DFT results

Calculations on tetragonal FeOF (#84) with r2SCAN+U yield a rms displacement along one axis at 298 K (Fe) of 0.068 Å, a rms displacement along one axis at 298 K (O) of 0.079 Å and a rms displacement along one axis at 298 K (F) of 0.088 Å.
With DFT-r2SCAN, we obtain for Chevrel-phase Mo₃Te₄ a rms displacement along one axis at 298 K (Mo) of 0.091 Å and a rms displacement along one axis at 298 K (Te) of 0.107 Å.
Calculations on AgIn4AlSe8 (P-42m) with r2SCAN+rVV10 yield a rms displacement along one axis at 298 K (Ag) of 0.192 Å, a rms displacement along one axis at 298 K (In) of 0.121 Å, a rms displacement along one axis at 298 K (Al) of 0.115 Å and a rms displacement along one axis at 298 K (Se) of 0.124 Å.
With DFT-r2SCAN, we obtain for orthorhombic Cu₄O₉P₂ (#62) a rms displacement along one axis at 298 K (Cu) of 0.093 Å, a rms displacement along one axis at 298 K (P) of 0.071 Å and a rms displacement along one axis at 298 K (O) of 0.096 Å.
Calculations on monoclinic calcium tin molybdenum oxide (Ca₂SnMoO₆) (#14) with DFT-r2SCAN yield a rms displacement along one axis at 298 K (Ca) of 0.082 Å, a rms displacement along one axis at 298 K (Sn) of 0.055 Å, a rms displacement along one axis at 298 K (Mo) of 0.055 Å and a rms displacement along one axis at 298 K (O) of 0.082 Å.
With DFT-r2SCAN, we obtain for Ca6GeO8 (Fm-3m) a rms displacement along one axis at 298 K (Ca) of 0.073 Å, a rms displacement along one axis at 298 K (Ge) of 0.059 Å and a rms displacement along one axis at 298 K (O) of 0.074 Å.
With r2SCAN+rVV10, we obtain for rhombohedral ordered MgTe₀.₅Se₀.₅ (#160) a rms displacement along one axis at 298 K (Mg) of 0.134 Å, a rms displacement along one axis at 298 K (Te) of 0.127 Å and a rms displacement along one axis at 298 K (Se) of 0.121 Å.
With r2SCAN+rVV10, we obtain for monoclinic TlRbSiS₃ (#12) a rms displacement along one axis at 298 K (Rb) of 0.168 Å, a rms displacement along one axis at 298 K (Tl) of 0.170 Å, a rms displacement along one axis at 298 K (Si) of 0.125 Å and a rms displacement along one axis at 298 K (S) of 0.155 Å.